DFT results

We ran r²SCAN on Li2TlAsI6 (R-3) and found that its average volume per atom is 38.1 A^3/atom.
We ran vdW-DF2 on Hf3Sb4 (I4/mmm, no. 139) and found that its density of states within about 0.2 eV of the Fermi energy is 0.505 states/eV per atom.
We ran PET-OMAD-S (machine-learned potential) on Zn2MgSeTe2 (P3m1, no. 156) (remark: without LO-TO splitting) and found that its maximum zone-center phonon frequency (no LO-TO splitting) is 303 cm⁻¹.
We ran r²SCAN on GdC2 (C2/c, no. 15) (remark: without LO-TO splitting) and found that its maximum zone-center phonon frequency (no LO-TO splitting) is 1711 cm⁻¹.
When In2Cu3Sb (P4/mmm, no. 123) is calculated with r²SCAN, the density of states within about 0.2 eV of the Fermi energy is 0.343 states/eV per atom.
We ran rSCAN on Mg2Ge3 (C2/m, no. 12) and found that its average volume per atom is 19.2 A^3/atom.
When Cd2InTaO6 (R3) is calculated with HSE06, the theoretical minimum direct band gap is 3.734 eV and the directionally averaged hole effective mass (harmonic mean) is 3.286 m_0.
We ran vdW-DF3-opt1 on CaVCrB6 (Imm2) (+1.6% biaxial strain in the (001) plane) and found that its density of states within about 0.2 eV of the Fermi energy is 0.414 states/eV per atom.
When PS3F (Pc, no. 7) (+1.2% (100) biaxial strain) is calculated with HSE06+D3, the average volume per atom is 24.4 A^3/atom.
We ran mBJ on ordered AgInS1.5Te0.25Se0.25 (P1, no. 1) and found that its directionally averaged hole effective mass (harmonic mean) is 0.657 m_0.
We ran HSE06 on ordered Al0.625Ga0.375N (C222, no. 21) and found that its electron band mass is 0.33 m_0.
When C4F6 (R-3m, no. 166) (+2% (0001) biaxial strain) is calculated with HISS, the theoretical minimum direct band gap is 8.541 eV.
We ran PBEsol on Al8NiTa2Ti (Fmmm, no. 69) (Fmmm site ordering, fraction of unlike pairs = 80%) and found that its density of states within about 0.4 eV of the Fermi energy is 0.495 states/eV per atom and its energy relative to the Pmm2 ordering is 35.71 meV per atom.
When Pb5Si4C3 (Pm, no. 6) (under 2 GPa) is calculated with PET-OMat-S (machine-learned potential), the average volume per atom is 23.0 A^3/atom.
When InRh7 (Fm-3m, no. 225) is calculated with PBEsol, the density of states within about 0.2 eV of the Fermi energy is 1.035 states/eV per atom, the modulus of rigidity (Hill average) is 137.2 GPa, the Hill Young's modulus E_H is 349.9 GPa, the stiffness matrix element C11 is 383.7 GPa, the stiffness matrix element C12 is 197.9 GPa and the stiffness matrix element C44 is 178.1 GPa.
We ran SevenNet-l3i5 (machine-learned potential) on HfY2MgO6 (R3, no. 146) and found that its min. optical phonon freq. at Γ (imag. as negative) is 139.3 cm⁻¹.
When NbInS3 (P2_1/m, no. 11) (with the lattice vectors of AuNbS3) is calculated with r²SCAN+rVV10, the theoretical energy gap is 0.00 eV.
When Ag2PdO2 (Immm) (+1% biaxial strain in the (010) plane) is calculated with r²SCAN, the theoretical energy gap is 0.22 eV.
We ran B1WC on Be3MgSe4 (P-43m, no. 215) (+3% biaxial strain parallel to (001), zero out-of-plane strain) and found that its theoretical minimum direct band gap is 3.511 eV, its strain energy per atom is 15.90 meV per atom and its avg. in-plane stress (+ = tension) is 4.340 GPa.
When PbCu2BeSe4 (Aem2, no. 39) is calculated with HSE06 (remark: doubtful: it includes the strain energy of another functional's geometry), the energy relative to the I-42m ordering is 6.803 meV per atom.
When TiTa (P4/nmm, no. 129) (-3% (100) biaxial strain) is calculated with EAM (force field), the average volume per atom is 17.6 A^3/atom.
When CaPS3 (R-3, no. 148) (ε_[1-100] = +3%, uniaxial) is calculated with HSE06+D3, the c-axis lattice parameter is 19.80 Å, the density is 2.249 g/cm^3, the mean nearest-neighbour (NN) spacing is 2.186 Å, the shortest bond length from Ca to its first coordination sphere is 2.837 Å, the d_max from Ca to its first coordination shell is 2.940 Å and the mean strain normal to the load axis is -0.655 %.
We ran MS-PBEl on Mo2TaS4 (C2/m, no. 12) and found that its theoretical energy gap is 0.00 eV.
When InGaSSe (R3m) (+1.6% biaxial strain in the (0001) plane) is calculated with HSE06+D3, the unit-cell parameter a is 3.861 Å, the c-axis lattice parameter is 49.18 Å, the density is 4.639 g/cm^3, the mean nearest-neighbour (NN) spacing is 2.506 Å, the shortest bond length from Ga to its first coordination sphere is 2.419 Å and the d_max from Ga to its first coordination shell is 2.632 Å.